Simulation summary

DFT (PBE) predicts that AlAuSe2 (space group P3m1, no. 156) has a mean density of states in a window of roughly ±0.2 eV centred on EF of 0.180 states/eV per atom and a Fermi-surface average of vF of 3.395 10⁵ m/s.